Calculated properties

Task: estimate the r²SCAN + a wind-force scattering model result for the vacancy-mediated Si self-diffusion jump in Ru₂Si (space group Pnma) (hop length 3.25 Å, hop vector (0.4, -0.5, 0.2) in units of the lattice vectors a, b, c) (remark: this method missed its lab check; its sign is often wrong in transition metals).
Answer: electron-wind parameter K = ρZ_wind for I ∥ jump vector, counted negative when the wind drives the atom along the electron flow 151 micro-ohm cm, electron-wind parameter K (Z*_w ρ) for I ∥ a, counted negative when the wind drives the atom along the electron flow 154 micro-ohm cm, wind-force coefficient for electromigration, K = ρZ*_wind, with j ∥ b (negative = force in the direction of electron flow) 106 micro-ohm cm and electromigration wind coefficient K, ρ × Z*_wind, with j ∥ c (negative = force in the direction of electron flow) 231 micro-ohm cm

Q: What does r²SCAN on r²SCAN+rVV10 geometries give for an S atom (in O2S; bonded to 2 O, and to Si of the surface) of reacted SO2 (inserted into a surface Si-Si bond) on dimerized Si(100) (2×1) with a monolayer of Cl, one on each dimer atom (coverage 0.85 × 10¹⁴ cm⁻²) (remark: other products may be lower; less sure, as electrons probably drifted into a level that the hole pulls down)?
A: The Bader charge on core-ionised S, counting the hole's positive charge is 1.00 e and the Bader electrons gained by the adsorbate upon core-hole creation (overestimates the charge transfer) is 0.53.

Task: estimate the ωB97X-D3(BJ) result for gaseous MoCpMe(CO)3 (name: tricarbonyl(cyclopentadienyl)(methyl)molybdenum).
Answer: zero-point energy correction 4.042 eV

Q: What does rev-vdW-DF2//r²SCAN+rVV10 give for the reaction O-Sn(NMe2)3* + OH → O-Sn(NMe2)2(NMeCH2)* + H2O (hydrogen abstraction by a radical; following O-H* + Sn(NMe2)4 → O-Sn(NMe2)3* + HNMe2; the grafted Sn is bonded to one O of the surface) on hydroxylated (101) surface of α-cristobalite SiO₂, 4.9 OH nm⁻², all single silanols (surface cell area 1.63 nm²) (remark: not checked against measurements; depends on whether the radical takes a hydrogen bond)?
A: The TS energy vs. separated reactants is -1.65 eV and the reverse barrier from the adsorbed products is 0.25 eV.

Task: estimate the r²SCAN+rVV10 result for the reaction C6H11O* + H2 → C6H12O + H* at a full inhibitor layer of 3-hexyne (bound by hexyne + H* → C6H11*; 2.8 per nm²) on model native oxide of Cu: Cu₂O(100), bridging OH coverage 5.6 per nm² (1.43 nm² surface unit cell) (remark: an unconfirmed saddle).
Answer: QTAIM charge of the reacting O atom at the transition state -1.19 e

Task: estimate the transition-state theory on ωB97M-V//PBE0-D3(BJ) with Lindemann falloff result for the gas-phase reaction CH2CHCHCCCH2 → CH2CHCCCCH + H2 (remark: this method missed its lab check on main-group rates).
Answer: log10 of the rate coefficient in s⁻¹ at 300 °C with N₂ as bath gas at 100 Pa -19.0

Task: estimate the r²SCAN ΔSCF on r²SCAN+rVV10 geometries result for a Cl atom (bonded to Al) of intact adsorbed AlCl3 on bare (111)-oriented copper surface (coverage 1.14 × 10¹⁴ cm⁻²) (remark: not checked against measurements).
Answer: Cl 2p3/2 BE shift (after adding the work function of the surface without adsorbates, reference: Cl attached to Al in AlCl₃ vapor) -3.15 eV, ΔBE_initial(Cl 2p3/2) vs. Cl bonded to Al in AlCl₃(g), with Φ of the adsorbate-free surface added -0.81 eV and final-state term of ΔBE(Cl 2p3/2) vs. Cl bonded to Al in gas-phase AlCl₃, after adding the work function Φ of the adsorbate-free surface -2.34 eV

Task: estimate the r2SCAN result for W (space group Im3̄m) (constant hydrostatic P = 8 GPa, tension ∥ [111], other σ_ij relaxed, σ and ε referenced to the state under P alone).
Answer: interatomic distance for the most elongated W–W neighbor pair under 12.5% tensile strain 3.061 Å, interatomic distance for the most elongated W–W neighbor pair under 15% tensile strain 3.129 Å, interatomic distance for the most elongated W–W neighbor pair under 17.5% tensile strain 3.197 Å, interatomic distance for the most elongated W–W neighbor pair under 20% tensile strain 3.266 Å, interatomic distance for the most elongated W–W neighbor pair under 22.5% tensile strain 3.334 Å and interatomic distance for the most elongated W–W neighbor pair under 25% tensile strain 3.402 Å

Q: What does transition-state theory with Eckart tunneling on ωB97M-V//ωB97X-D3(BJ) give for the gas-phase protolysis MnCp2 + N2H4 → Mn(NH2NH)Cp + CpH (remark: this method missed its lab check on rates; a ground state's spin is unsure)?
A: The log10(k_∞/k_coll) at 100 °C is -15.2, the log10(k_∞/k_coll) at 200 °C is -13.0, the log10(k_∞/k_coll) at 300 °C is -11.5 and the log10(k_∞/k_coll) at 400 °C is -10.4.

Task: estimate the r²SCAN ΔSCF on r²SCAN+rVV10 geometries result for a C atom (in C6H14NSi; bonded to 3 H and C; one of 4 alike) of reacted SiH3(NiPr2) (split into C6H14NSi (on Ru) and 3 × H (on Ru)) on bare (0001)-oriented ruthenium surface (coverage 0.99 × 10¹⁴ cm⁻²) (remark: not checked against measurements; other products may be lower; the hole is probably overscreened in this small cell; a charge-transfer final state, so the main line may lie higher).
Answer: C 1s binding energy shift with respect to C bound to 3 H and another C in gaseous SiH₃(NiPr₂) (adsorbate-free surface's work function added) -0.58 eV and final-state contribution to the C 1s core-level shift relative to C bonded to 3 H and C in gas-phase SiH₃(NiPr₂) after adding the work function of the adsorbate-free surface -1.50 eV

Q: What does r2SCAN give for an O atom (bonded to 3 In and 1 Zn; 3.17 Å from the defect) at an O vacancy holding one H (charge +1; as H on metal; the missing O was bonded to 1 In and 2 Ga; nearest metals Ga at 1.9 Å, Ga at 1.9 Å, In at 2.7 Å, Zn at 3.4 Å and In at 3.5 Å) in amorphous phase of In-Ga-Zn-O with 1:3:2 cation stoichiometry (remark: such values missed their lab check; a learned potential made the glass)?
A: The ¹⁷O quadrupolar coupling constant C_Q is -2.91 MHz and the quadrupole asymmetry parameter η is 0.52.

Q: What does transition-state theory on HSE06-D3(BJ)//r²SCAN+rVV10 give for the reaction N-H* + Ru(tmm)(CO)3 → N-Ru(CO)3(tmm·H)* (Ru(tmm)(CO)3 = tricarbonyl(trimethylenemethane)ruthenium) at a full inhibitor layer of benzenethiol (bound by PhSH + NH2* → C6H5S* + NH3; 3.4 per nm²) on amorphous Si3N4 with 4.3 NH2 and 4.3 NH per nm² (1.16 nm² cell, gas at 10 Pa) (remark: not checked against measurements; from a constrained structure, not a true saddle; its edge-sharing tetrahedra may be unusually reactive; one patch of a glass that a learned potential made; the final products' energy is unknown; the slab has a lower form; with estimated vibrations)?
A: The lg(r_net / s⁻¹) per site, competing pathways excluded, T = 150 °C is -45.2, the lg(r_net / s⁻¹) per site, competing pathways excluded, T = 250 °C is -36.6 and the lg(r_net / s⁻¹) per site, competing pathways excluded, T = 350 °C is -30.8.

Q: What does PBEsol ΔSCF on r²SCAN+rVV10 geometries give for a surface O atom (bonded to H and Ga, and to Si of the adsorbate; donating an H bond to O; 0.4 Å above the adsorbate-free surface's top heavy atom) beside intact adsorbed SiH2Cl2 on a-InGaZnO₄ (6.9 OH/nm²) (coverage 0.86 × 10¹⁴ cm⁻²) (remark: its lab check passed, but had no case like this; one small patch, and a learned potential made the glass; the surface is metastable, as it has a lower form; at best metastable, as a reacted form is lower)?
A: The O 1s binding energy (referenced to the vacuum level of the adsorbate-free surface, calibrated to one measured line) is 537.50 eV and the XPS chemical shift of O 1s from the substrate component is 2.86 eV.

Task: estimate the PBEsol result for Au grain-boundary self-diffusion along the Σ9(221)[11̄0] symmetric tilt boundary of fcc Au (remark: the same calculation in r2SCAN missed its lab check).
Answer: Au vacancy formation energy 0.55 eV and self-interstitial formation energy in Au 0.91 eV

Q: What does r2SCAN give for As at an interstitial site in rock salt MgO (remark: this charge state isn't settled)?
A: The Bader charge of the As atom in charge state +3 is 1.65 e, the Bader charge of the As atom in charge state +1 is 0.25 e and the Bader charge of the As atom in charge state -1 is -1.01 e.

Task: estimate the r²SCAN+rVV10 result for pseudomorphic Nb/Rh(111) (1 ML coverage) (remark: the slab's magnetism may be an artefact).
Answer: work function Φ 5.15 eV, shortest interfacial bond length to substrate Rh 2.73 Å, average Bader charge of the first-layer atoms 0.35 e, absolute Hirshfeld spin moment per atom of the top layer 0.25 μB and E_d − E_F of the surface layer 0.79 eV